Simulation summary

With HSE06 ΔSCF on r²SCAN geometries, we obtain for an O atom (neighbours Zn at 1.92 Å (which has 4 O), Ga at 1.94 Å (4 O), Zn at 1.96 Å (4 O); 2.64 Å from the defect) at an O vacancy holding one H (charge -1; as H on metal; the missing O was bonded to 2 Ga and 1 Zn; nearest metals Ga at 1.9 Å, Zn at 2.1 Å, Ga at 2.7 Å, Ga at 3.1 Å and Zn at 3.4 Å) in am-InGaZnO$_4$ (remark: not checked against measurements; a learned potential made the glass; it may ionize in a larger cell; metals trap two of the electrons, and in HSE06 such forms are almost never as stable as charge +1; without the cell's charged background, about 0.2 eV higher per unit of positive charge) an O 1s core-level binding energy shift relative to the O average in the defect-free film of -1.20 eV.